r2SCAN meta-GGA run on orthorhombic CaPtZn2(041) surface (space group No. 63) finished: surface formation energy = 0.94 J m⁻²
r2SCAN meta-GGA run on Zr2AlN (space group P63/mmc), (21-30) surface finished: surface formation energy = 1.86 J m⁻²
r²SCAN+D4 run on rhombohedral Zr2PTe2(0001) surface (space group No. 166) finished: surface formation energy = 0.14 J m⁻²
r²SCAN+rVV10 run on monoclinic ordered CdSiAs0.5P1.5(210) surface (space group No. 5) finished: surface formation energy = 0.93 J m⁻²
r2SCAN meta-GGA run on monoclinic Ta2NiSi2(112) surface (space group No. 12), nonmagnetic calculation finished: surface formation energy = 2.31 J m⁻²
r2SCAN meta-GGA run on orthorhombic Sr2Ga6O11(001) surface (space group No. 58) (remark: may be polar) finished: surface formation energy = 1.44 J m⁻²
r2SCAN meta-GGA run on hexagonal Zr5Ir3(11-22) surface (space group No. 193) (remark: perhaps lowered by a distortion) finished: surface formation energy = 1.76 J m⁻²
r2SCAN meta-GGA run on cubic Lu3Sb5O12(211) surface (space group No. 217) finished: surface formation energy = 0.89 J m⁻²
r2SCAN meta-GGA run on A15 V3Ge (space group Pm-3n), (100) surface finished: surface formation energy = 2.28 J m⁻²
r2SCAN meta-GGA run on orthorhombic ScRuB2(101) surface (space group No. 62) finished: surface formation energy = 2.22 J m⁻²
r2SCAN meta-GGA run on MgZnSnO4 (space group Imma), (110) surface (remark: may be polar) finished: surface formation energy = 1.80 J m⁻²
r²SCAN+rVV10 run on orthorhombic HgCd2SeS2(010) surface (space group No. 44) finished: surface formation energy = 0.43 J m⁻²
r²SCAN+rVV10 run on orthorhombic In5As3Se3(110) surface (space group No. 25) finished: surface formation energy = 0.68 J m⁻²
r²SCAN+rVV10 run on In2SbSe (space group P4/mmm), (001) surface finished: surface formation energy = 0.51 J m⁻²
r2SCAN meta-GGA run on Bi6O8S (space group R-3), (2-1-16) surface (remark: perhaps lowered by a distortion) finished: surface formation energy = 0.28 J m⁻²
r²SCAN+U run on 4H-barium manganite(11-20) surface (space group No. 194) finished: surface formation energy = 1.18 J m⁻²